HSE06 hybrid DFT gives Cu2PbTe3 [Imm2] a calculated band gap of 0.00 eV.